Simulation summary

Compound, Symmetry, System, Functional, Calculated band gap [eV]
IrRuVSi3, "Pmm2, no. 25", -, r2SCAN+rVV10, 0.0
C4H12Al2B12Cl12, "P21/c, no. 14", at 1 gigapascals, LMBJ, 4.2